Calculated properties

antifluorite dicalcium stannide; r2SCAN; mass per unit volume: 3.08 g/cm^3; E<sub>hull</sub> (compound itself excluded from the hull): 12 meV atom⁻¹; energy of cohesion: 3.23 eV atom⁻¹ [measured: Ca2Sn (Pnma): density 3.47 g/cm³ (single crystal, 273 K)]
CsBi(1 0 2) (P2<sub>1</sub>2<sub>1</sub>2<sub>1</sub>, no. 19); r²SCAN+rVV10; surface formation energy: 0.30 J m⁻²
MgHg<sub>3</sub>O<sub>4</sub> (Pmc2<sub>1</sub>, no. 26); r²SCAN+rVV10; magnetization M: 0.00 μ_B/atom
Mo<sub>3</sub>MnFe<sub>2</sub>NH<sub>2</sub> (Fd-3m, no. 227); r2SCAN; largest atomic magnetic moment: 3.15 μB; net magnetization: 0.27 T; unsigned degree of spin polarisation at E<sub>F</sub>: 36 %; FM stabilisation energy against the most favourable competing order: -66 meV per magnetic atom
TlSbO<sub>3</sub> (P-31c, no. 163); HSE06; calculated band gap E<sub>g</sub>: 3.24 eV
Cu<sub>4</sub>O<sub>2</sub>(SeO<sub>4</sub>)F<sub>2</sub> (C2, no. 5); r²SCAN+U; energy gain of the most stable altermagnetic configuration over the lowest non-altermagnetic one: 1.4 meV per magnetic atom; mean altermagnetic band splitting: 0.112 eV; largest altermagnetic band splitting: 0.41 eV
ZnWS<sub>4</sub> (I-4, no. 82); r²SCAN+rVV10; incompressibility: 22 GPa
CaFe2O4-type magnesium aluminum oxide; r2SCAN; calculated minimum vertical gap between the valence and conduction bands: 6.24 eV
VPdAu (Ama2, no. 40); r2SCAN; calculated band gap E<sub>g</sub>: 0.00 eV
Pt<sub>9</sub>Si (Cmcm, no. 63); r2SCAN (remark: the magnetic order is undecided); largest atomic magnetic moment: 0.34 μB; net magnetization: 0.08 T; unsigned degree of spin polarisation at E<sub>F</sub>: 16 %; FM stabilisation energy against the most favourable competing order: 0.0 meV per magnetic atom
Ni<sub>3</sub>CoO<sub>4</sub> (I4/mmm, no. 139); HSE06; magnetization M: 0.00 μ_B/atom
Sr<sub>2</sub>CoPdO<sub>4</sub> (P4/mmm, no. 123); r²SCAN+U; average volume per atom: 13.8 A^3/atom